Compound & Symmetry & Method & Remark & top zone-centre optical mode [cm⁻¹] \\
\hline
FePt$_2$Ni intermetallic & P2/m & EAM (force field) & without LO-TO splitting & 248 \\
RuCo2NiSi8 & Pmmm & PET-OMat-S (machine-learned potential) & without LO-TO splitting & 370 \\